With r2SCAN shifted to the HSE06 gap, we obtain for CaBiO2Br (P21/m) a refractive index n (λ → ∞) of 2.01, a high-frequency dielectric constant of 4.02, an index of refraction at 589 nm of 2.06, a zero-frequency electronic birefringence Δn(0) of 0.098, a birefringence value (Δn) at λ = 589 nm of 0.109 and an Abbe no. of 25.

With r²SCAN, we obtain for KAuAt4O12 (C2) an O 2p orbital occupancy per atom of 4.9 and a barycentre of the filled part of the O 2p band referenced to the valence band edge Ev of -2.34 eV.

With r2SCAN+U, we obtain for monoclinic Ba1 Ni3 O14 P4 (P21/c) a shortest P–O bond length of 1.51 Å, a shortest Ni–O bond length of 2.05 Å and a shortest Ba–O bond length of 2.69 Å.

With r2SCAN + spin-orbit coupling, we obtain for monoclinic C4H9NO (P21/c) a SOC-induced valence-band spin splitting of 0.00 meV, an α (VB spin splitting) of 0.00 eV Å, a conduction-band spin splitting of 0.00 meV and a conduction-band spin-splitting coefficient α of 0.00 eV Å.

Calculations on tetragonal Bi4 Ge1 La5 (I4/m) with r2SCAN+rVV10 yield an elastic modulus c11 of 110 GPa, an elastic modulus c12 of 33.4 GPa, an elastic modulus c13 of 17.9 GPa, an elastic modulus c33 of 127 GPa, an elastic modulus c44 of 13.5 GPa and an elastic modulus c66 of 27.8 GPa.

With r2SCAN + spin-orbit coupling, we obtain for tetragonal Al1 F1 O4 Sr3 (I4/mcm) a SOC-induced valence-band spin splitting of 0.00 meV, an α (VB spin splitting) of 0.00 eV Å, a conduction-band spin splitting of 0.00 meV and a conduction-band spin-splitting coefficient α of 0.00 eV Å.

With r2SCAN + spin-orbit coupling, we obtain for rhombohedral Co1 Cs1 H6 K2 (R-3) a valence-band spin-orbit splitting ΔSO of 0.10 eV, a SOC-induced valence-band spin splitting of 0.00 meV, an α (VB spin splitting) of 0.00 eV Å, a conduction-band spin splitting of 0.00 meV and a conduction-band spin-splitting coefficient α of 0.00 eV Å.

With r²SCAN, we obtain for Y3CoGa5 (P-62m) a L* of 77, an a* of 2, a b* coordinate in CIELAB colour space of 2 and a CIELAB chroma of 3.

Calculations on orthorhombic Cd1 Mg1 Np2 O8 (Cmmm) with r2SCAN+U yield a shortest Np–O bond length of 1.92 Å, a shortest Mg–O bond length of 2.12 Å and a shortest Cd–O bond length of 2.18 Å.

Calculations on triclinic Cl8 H2 Li1 Pu1 (P-1) with r2SCAN+rVV10 yield a mh* along a of 3.4 m0.

Calculations on monoclinic C13H9BrN4 (Cc) with r2SCAN+rVV10 yield a hole mass 3° off [101] of 0.86 m0 and a hole mass 4° off [10−1] of 37 m0.

With r²SCAN, we obtain for MnFeGa (I4mm) a slope of ln(magnetic moment) vs. ln(volume) of 0.81 and a K of 106 GPa.